Compound	System	Functional	Remark	Direct MPE hole capture cross section at 300 K (initial charge -1) [cm²]	Direct MPE hole capture cross section at 150 K (initial charge -1) [cm²]	Direct MPE hole capture cross section at 450 K (initial charge -1) [cm²]	Cp (300 K, direct multiphonon capture, defect charge q = -1 before capture) [cm³/s]	Activation energy of the hole capture cross section near 300 K for charge state -1 [eV]
monoclinic HfO2	aluminum atom occupying a hafnium lattice site, net spin 1 μB at charge 0 and 0 μB at charge -1	HSE06 + one-dimensional multiphonon theory	the same atoms are lower as another defect; the host also self-traps holes; from an extrapolated curve; near or past the s-wave limit, so it only shows fast capture; such values missed their lab check badly, and real capture can be far faster	7.3e-13	1.5e-12	4.6e-13	4.8e-06	-0.03